formula, symmetry, theory, remark, volume per atom [Å3/atom]
rhombohedral Ni2RuGe4, R-3m, r2SCAN, -, 15
cubic AlCo2Mn, Fm-3m, HSE06, doubtful, 13
tetragonal Al4PN2Sb, P-4m2, r²SCAN-L, -, 16
tetragonal Zn2HgBeS4, I-42m, r2SCAN, -, 19